Computed values

Ir (space group Fm-3m), interstitial N paired with Mn substituting for Ir, supercell of 108 sites, pair distance 4.22 Å, 1 shared host neighbour, N with 4 neighbouring Ir
functional: DFT (r2SCAN)
remark: the functionals find different magnetic states
Mn magnetic moment: 3.46 μ_B
N magnetic moment: 0.01 μ_B

Ru (space group P6_3/mmc), Mn solute atom at the (0001) surface, Mn incorporated substitutionally in the Ru edge row of the close-packed B ledge (triangular riser), line density 1/(8.1 Å), unreconstructed (01-19) vicinal face, terraces of mean width 10.5 Å bounded alternately by A and B ledges
functional: DFT (PBEsol)
Mn magnetic moment: 3.3 μ_B